First-principles data

Formula & Case & Theory & Remark & Change in specific resistance relative to the clean grain boundary [fΩ m²] & Specific resistance [fΩ m²] & Mean electron reflection probability [%] & Landauer conductance per unit cross-sectional area [×10¹⁵ S/m²] \\
\hline
fluorine at a Σ7 (321)[$\bar{1}$11] symmetrical tilt grain boundary in face-centered cubic copper & substitutional at Cu site, 4.18 solute atoms/nm² & r2SCAN + Landauer transport & this method missed its lab check on pure metals' clean boundaries; may not be converged & 0.461 & 0.618 & 41.4 & 0.6699 \\
Ru substituting for Al at the (112)[1-10] symmetric tilt grain boundary in θ-CuAl2 & 1.21 solute atoms per nm² & LAK + Landauer transport & the same calculation in r2SCAN missed its lab check on pure metals' clean boundaries; may include another fault beside the boundary; a lower structure may exist; a lower, rearranged form isn't counted; may not be converged & 0.205 & 0.818 & 44.3 & 0.5422 \\
Mg at the Σ9 (221)[1$\bar{1}$0] symmetric tilt grain boundary in fcc Ir & substitutional at Ir site, 2.25 solute atoms/nm² & PBEsol + Landauer transport & the same calculation in r2SCAN missed its lab check on pure metals' clean boundaries; may not be converged & 0.158 & 0.768 & 60.3 & 0.7851 \\
Ni at the Σ13 (510) symmetric tilt boundary with a [001] tilt axis in bcc molybdenum & interstitial solute, areal density 3.95 nm⁻² & PBEsol + Landauer transport & the same calculation in r2SCAN missed its lab check on pure metals' clean boundaries; may not be converged & 0.033 & 0.593 & 43.0 & 0.7252 \\
Ru at the Σ5 (001) twist grain boundary in fcc Rh & substituting for Rh, 2.77 solute atoms per nm² & PBEsol + Landauer transport & the same calculation in r2SCAN missed its lab check on pure metals' clean boundaries; may not be converged & 0.033 & 0.454 & 51.7 & 1.140 \\
Ti substituting for Al at the Σ3 (112)[1-10] symmetric tilt grain boundary in L12 Al3Sc & 1.22 solute atoms per nm² & PBEsol + Landauer transport & the same calculation in r2SCAN missed its lab check on pure metals' clean boundaries; may not be converged & -0.020 & 1.72 & 49.2 & 0.2866 \\
fluorine at a coherent Σ3 (111)[1$\bar{1}$0] twin boundary in face-centered cubic aluminum & substitutional at Al site, 7.24 solute atoms/nm² & LAK + Landauer transport & the same calculation in r2SCAN missed its lab check on pure metals' clean boundaries; the solute hardly binds there; the solute's site lies off the boundary plane; the solute changed the boundary's structure; may not be converged & 0.899 & 1.03 & 58.6 & 0.5669 \\
substitutional Mn on the Al site of the Σ9(221)[1$\bar{1}$0] symmetric tilt grain boundary in CsCl-type RuAl & solute coverage 1.25 atoms/nm² & r2SCAN + Landauer transport & this method missed its lab check on pure metals' clean boundaries; the solute hardly binds there; the solute's site lies off the boundary plane; what a magnetic solute adds depends strongly on the functional; may not be converged & 0.108 & 0.958 & 56.9 & 0.5938 \\
NiAl (CsCl structure) Σ3 (111)[1$\bar{1}$0] STGB containing Mo substituted for Ni & solute coverage 7.04 atoms/nm² & r2SCAN + Landauer transport & this method missed its lab check on pure metals' clean boundaries; may not be converged & -0.061 & 0.638 & 40.8 & 0.6391 \\
Mg-decorated (11$\bar{2}$4)[1$\bar{1}$00] symmetric tilt grain boundary in hcp Ru & substitutional at Ru site, 3.1 solute atoms/nm² & PBEsol + Landauer transport & the same calculation in r2SCAN missed its lab check on pure metals' clean boundaries; may not be converged & -0.029 & 0.712 & 55.5 & 0.7794 \\
P at the Σ5 (210)[001] symmetric tilt grain boundary in bcc W & substitutional at W site, 1.11 solute atoms/nm² & PBEsol + SOC + Landauer transport & the same calculation in r2SCAN missed its lab check on pure metals' clean boundaries; the functionals differ widely on the added resistance; may not be converged & -0.010 & 1.58 & 55.6 & 0.3515 \\
Al substituting for Si at the (131) twin boundary in C54 TiSi2 & 1.37 solute atoms per nm², with a the shortest axis and c the longest & PBEsol + Landauer transport & the same calculation in r2SCAN missed its lab check on pure metals' clean boundaries; may not be converged & -0.22 & 1.70 & 51.5 & 0.3025 \\